Calculated properties

Task: estimate the DFT-PBEsol result for Ni4GeS4Se in R3m.
Answer: E_f -0.26 eV atom⁻¹

Q: What does EAM (force field) give for W6PtCu in P4/mmm?
A: The lowest optical-branch frequency at the BZ center (negative for an imaginary mode) is 74.12 1/cm.

Q: What does MS2 give for V5RhIn2 in P-4m2?
A: The computed band gap is 0.00 eV.

Q: What does DFT-PBEsol give for VAu6Cu in P4/mmm?
A: The lattice parameter along the a axis is 4.053 Å, the unit-cell edge length c is 7.972 Å, the volumetric mass density is 16.44 g/cc and the avg. NN distance r_NN is 2.836 Å.

Task: estimate the DFT (LDA) result for Sr2ZrTiO6 in P4/mmm.
Answer: volume 12.6 Å³/atom

Task: estimate the rev-vdW-DF2 result for WRe2S4Se2 in P-6m2 (remark: doubtful).
Answer: total magnetic moment per atom 0.08 Bohr magnetons per atom

Q: What does DFT-PBEsol give for CoPd7 in Fm-3m?
A: The DOS near E_F (about ±0.2 eV) is 1.698 states/eV per atom, the spin polarization ratio near the Fermi energy is -45.55 %, the Hill-averaged shear modulus G_H is 70.59 GPa, the Young's modulus (Voigt–Reuss–Hill average) is 189.9 GPa, the elastic stiffness constant C11 is 260.6 GPa and the elastic stiffness constant C12 is 176.7 GPa.

Q: What does DFT-r2SCAN give for RhNi3Cu4 in I4/mmm (at 5 GPa)?
A: The DOS near E_F (about ±0.2 eV) is 1.152 states/eV per atom, the spin polarization ratio near the Fermi energy is -69.70 % and the largest on-site spin moment is 0.691 μ_B.

Q: What does PBEsol+D3(BJ) give for LiCdInSe3 in Cm (remark: doubtful)?
A: The hole effective mass m_h* harmonically averaged over directions is 0.394 m0.

Task: estimate the DFT-PBEsol result for Ru2FeAl in Fm-3m (under biaxial strain of +0.8% in the (110) plane) (remark: not the ground state).
Answer: volumetric mass density 9.129 g/cc, avg. NN distance r_NN 2.551 Å, shortest Al–neighbor distance in the first coordination shell 2.553 Å, maximum first-shell bond length around aluminum 2.573 Å and strain perpendicular to the (110) plane -0.541 %

Q: What does MACE-MPA-0 (machine-learned potential) give for GaSb3S3Te3 in Pm (remark: doubtful: it includes the strain energy of another functional's geometry)?
A: The E_f is -0.19 eV atom⁻¹.

Task: estimate the optB88-vdW result for niobium diphosphide in C2/m (under biaxial strain of +1% in the (001) plane).
Answer: volume 16.6 Å³/atom